At the DFT-r2SCAN level, SrGa2 [I41/amd, tetragonal] shows a formation energy from the elements of -0.55 eV/atom.